Simulation summary

TaSiC2 [P3m1], neutral H interstitial, 32-atom cell, from the pure elements | RPBE (remark: doubtful: it includes the strain energy of another functional's geometry) | E_form: 0.09 eV
Ta2Nb4C3 (tantalum niobium carbide) [#12], neutral antisite tantalum on the niobium sublattice (TaNb) (site 1 of 2), 27-atom cell, from the pure elements | SevenNet-0 (machine-learned potential) | E_form: -0.15 eV
Sn2S3Se [#156], neutral selenium monovacancy (VSe), under +1% of biaxial strain in the (0001) plane, 24-atom cell, from the pure elements | MACE-MPA-0 (machine-learned potential) (remark: doubtful: it includes the strain energy of another functional's geometry) | E_form: 1.15 eV
SrTiO3 [P4mm], neutral Li interstitial, 40-atom cell, from the pure elements | PW91 (remark: doubtful: it includes the strain energy of another functional's geometry) | E_form: 0.82 eV
hexagonal GaN, neutral nitrogen interstitial (N_i), 36-atom cell, N-rich | LDA (remark: doubtful: it includes the strain energy of another functional's geometry) | E_form: 3.57 eV
ZnSnO3 (zinc tin oxide) [#155], neutral lithium interstitial defect (Li_i), 40-atom cell, from the pure elements | PBE (remark: doubtful: it includes the strain energy of another functional's geometry) | E_form: -0.66 eV
Zn2SeS [P3m1], neutral S vacancy (site 2 of 2), 32-atom cell, from the pure elements | r2SCAN | E_form: 4.14 eV
ZrSiTe [P4/nmm], neutral Te interstitial, 24-atom cell, from the pure elements | PBE (remark: doubtful: it includes the strain energy of another functional's geometry) | E_form: 5.08 eV